YNi₂Zn₃ [P6/mmm] by BLYP -> volume per atom 16 Å³/atom
SrInF6 [Fm-3m], on the lattice of CaInF6 by HSE06 (remark: without LO-TO splitting) -> highest Γ-point phonon frequency 566 cm⁻¹
Ba₃SrNb₂O₉ [P-3m1], (10-10) biaxial strain, ε = -3% by PBEsol -> frequency of the lowest Γ-point optical mode (negative values denote imaginary frequencies) -127.0 cm⁻¹
Ba2SrWO6 [I4/m] by PET-OMAD-S (machine-learned potential) -> frequency of the lowest Γ-point optical mode (negative values denote imaginary frequencies) -46.25 cm⁻¹
Zn₂Cd₄Te₅Se [Cm] by BLYP -> hole effective mass mh* harmonically averaged over directions 0.170 m0
SrMg2P2 [I4/mmm] by SOGGA11 -> electron effective mass 0.31 m0
rock-salt hafnium carbide, (111) biaxial strain, ε = +2% by PBEsol -> DOS near EF (about ±0.2 eV) 0.148 states/eV per atom, total energy per atom referenced to zero strain 15.95 meV per atom, mean biaxial stress (tension positive) 10.17 GPa
ordered Mg₀.₅Hg₀.₅S [R-3m] by WC -> C44 -1.68 GPa
CoCu₂ [P-3m1] by HISS -> magnetic moment 0.6 μB/atom
VPd7 [I4/mmm], -1% uniaxial strain along [110] by GFN1-xTB (tight binding) -> frequency of the lowest Γ-point optical mode (negative values denote imaginary frequencies) 83.64 cm⁻¹
ordered PtGeTe₀.₅S₀.₅ [P2₁], pressure: 20 GPa by r2SCAN -> frequency of the lowest Γ-point optical mode (negative values denote imaginary frequencies) 100.2 cm⁻¹
pyrite-type SiN₂ by PET-OMAD-S (machine-learned potential) -> polycrystalline longitudinal sound velocity 13.66 km s⁻¹, isotropic aggregate VS 8.940 km s⁻¹, ΘD (elastic) 1501 K
palladium selenate [C2/c], lattice parameters set to PdSO₄ values by LDA -> calculated E_gap 1.3 eV
Cs₂NaRhCl₆ [Fm-3m] by rSCAN (remark: doubtful: it includes the strain energy of another functional's geometry) -> E_f -1.7 eV per atom
BaSrHf₃O₈ [Cm] by HSE06 -> E_f -3.4 eV per atom
NaAgIn₂S₄ [I-4] by PBEsol -> E_f -0.6 eV per atom
Sc₂FePd [P4/mmm] by MACE-MPA-0 (machine-learned potential) -> volume per atom 17 Å³/atom
BaAg₂TiF₈ [P2/m], ε_biax = +1.5% in the (100) plane, all other strains zero by PBEsol -> calculated direct gap Eg,dir 2.091 eV
ordered Ta₄AlSi₀.₅Ge₀.₅ [P422] by MS2 -> DOS near EF (about ±0.4 eV) 0.610 states/eV per atom
NbPtCu [P-6m2] by SCAN+rVV10 -> DOS near EF (about ±0.2 eV) 0.585 states/eV per atom, average band velocity magnitude at EF 5.534 10⁵ m/s
ordered CsK₀.₅Rb₀.₅S [P-4m2] by MACE-MPA-0 (machine-learned potential) (remark: without LO-TO splitting) -> highest Γ-point phonon frequency 147 cm⁻¹
ordered In₀.₂₅Ga₀.₇₅P₀.₇₅As₀.₂₅ [R3m], (0001) biaxial strain, ε = -0.5% by HSE06 -> calculated direct gap Eg,dir 1.174 eV, total energy per atom referenced to zero strain 0.605 meV per atom, mean biaxial stress (tension positive) -0.876 GPa
LaCuPb [P63mc] by PBEsol -> frequency of the lowest Γ-point optical mode (negative values denote imaginary frequencies) 74.30 cm⁻¹
ordered Ga₀.₄Al₀.₆As [Cm], pressure: 4 GPa by PBEsol -> cell parameter a 13.07 angstrom, cell length b 3.944 angstrom, c-axis lattice parameter 9.655 angstrom, crystallographic density Dx 4.562 g/cc, mean NN distance 2.412 angstrom, shortest As nearest-neighbour distance 2.410 angstrom